We ran r2SCAN meta-GGA on O interstitial at the asymmetric 22° (10 9̄ 1̄ 7)/(5 1̄1 6 7) grain boundary in hcp Ru (MLIP stability rank 70/136 (rank 1 most stable), solute coverage 0.84 atoms/nm²) and found that its closest O-Ru approach is 1.98 Å, its Bader-analysis charge state of the oxygen solute (negative = electrons gained) is -0.98 e and its atomic volume of the O solute (Voronoi) is 10.2 Å3.